| Crystal | Symmetry | Functional | net magnetic moment μ [μB/atom] |
|---|---|---|---|
| Cr3Ni | No. 123 | r²SCAN | 1.0 |
| CuNbO3 | No. 12 | PBE | 0.0 |
| VIr3Ge4 | Pm | r²SCAN | 0.0 |
| Ba2PtHfO6 | No. 225 | HSEsol | 0.0 |
| RhPdCd2H | No. 123 | r²SCAN | 0.0 |
| Hf3Re3B2As | P-6 | r²SCAN | 0.0 |
| RbV2O5 | No. 9 | r²SCAN | 0.0 |
| KBe4P3 | No. 123 | r2SCAN+rVV10 | 0.0 |